Compound & Case & Functional & Remark & Result \\
\hline
Mg3 cluster adsorbed on clean RuO$_2$(110) & energetically preferred 3D or upright adsorption geometry & DFT (PBEsol) & the slab's magnetism may be an artefact & shortest Mg-Mg distance within the cluster 2.91 Å; shortest distance to a surface O atom 1.95 Å; net Bader charge on the cluster 2.54 e; net Hirshfeld spin moment on the cluster 0.8 μB; adhesion energy against the free cluster frozen in this shape (positive if bound) 6.58 eV \\
3-atom magnesium cluster on the bare (001) face of β-Mo$_2$N & lowest-energy 2D structure, lying flat & DFT (PBEsol) & - & shortest Mg-Mg distance within the cluster 3.09 Å; shortest distance to a surface N atom 2.10 Å; net Bader charge on the cluster 2.85 e; net Hirshfeld spin moment on the cluster 0.0 μB; adhesion energy against the free cluster frozen in this shape (positive if bound) 5.69 eV \\
4-atom magnesium cluster on the bare (0001) face of β-Si$_3$N$_4$ & energetically preferred 3D or upright adsorption geometry & r2SCAN+rVV10 & an atom lies within the surface; the surface is metastable, as it has a lower form & shortest Mg-Mg distance within the cluster 3.08 Å; shortest distance to a surface N atom 2.04 Å; net Hirshfeld spin moment on the cluster 0.0 μB; adhesion energy against the free cluster frozen in this shape (positive if bound) 9.97 eV \\
Mg_6 supported on bare W$_2$N(001) with the tetragonal β-Mo$_2$N structure & energetically preferred 3D or upright adsorption geometry & DFT (PBEsol) & the surface is metastable, as it has a lower form & shortest Mg-Mg distance within the cluster 3.04 Å; shortest distance to a surface N atom 2.16 Å; net Bader charge on the cluster 5.16 e; net Hirshfeld spin moment on the cluster 0.0 μB; adhesion energy against the free cluster frozen in this shape (positive if bound) 10.57 eV \\
a 3-atom Mg cluster on bare GaAs(110) & lowest flat-lying form & r2SCAN+rVV10 & may include a change of the surface itself; the flat form isn't level & shortest Mg-Mg distance within the cluster 3.00 Å; shortest distance to a surface As atom 2.59 Å; net Bader charge on the cluster 4.04 e; net Hirshfeld spin moment on the cluster 0.0 μB; adhesion energy against the free cluster frozen in this shape (positive if bound) 4.56 eV \\